According to DD-PBE0, an O vacancy holding one H in amorphous In-Si oxide (In:Si = 14:1) (mean over sites) (remark: a learned potential made the glass; not checked against measurements) has a reaction energy per H for filling the vacancy from H$_{2}$ gas (negative = favorable), charge state +2 when empty and +1 when filled, Fermi level at the CBM of -0.17 eV.